DFT results

## hexagonal rhenium trioxide (ReO3) (space group P6/mmm)
HSE06 results
density of states within about 0.2 eV of the Fermi energy: 0.157 states/eV per atom
⟨v_F⟩: 9.068 10⁵ m/s

## BaPd2Sb2 (space group C2/m), at 3 GPa
HSE06 results
density of states within about 0.2 eV of the Fermi energy: 0.343 states/eV per atom

## Ru3Ni2Cu (space group P4mm), on the lattice of Co3Ni2Cu
PBEsol results
density of states within about 0.2 eV of the Fermi energy: 1.017 states/eV per atom

## rhombohedral Pd6Se (space group R-3m)
PBEsol results
density of states within about 0.2 eV of the Fermi energy: 0.776 states/eV per atom

## tetragonal VTaCoSi2 (space group I-4m2)
PBEsol results
density of states within about 0.2 eV of the Fermi energy: 0.878 states/eV per atom
spin polarisation near the Fermi level: -3.52 %
highest spin magnetic moment among all atomic sites: 1.222 Bohr magnetons

## GdAu2Si2 (space group P4/nmm)
HISS results
density of states within about 0.2 eV of the Fermi energy: 0.215 states/eV per atom
spin polarisation near the Fermi level: 4.55 %
highest spin magnetic moment among all atomic sites: 7.099 Bohr magnetons

## orthorhombic Mn3Nb2Ru3 (space group Cmmm)
r²SCAN results
density of states within about 0.2 eV of the Fermi energy: 0.683 states/eV per atom
spin polarisation near the Fermi level: 9.31 %
highest spin magnetic moment among all atomic sites: 3.771 Bohr magnetons

## Ga2AlN2As (space group Imm2)
HSE06 results
density of states within about 0.2 eV of the Fermi energy: 0.038 states/eV per atom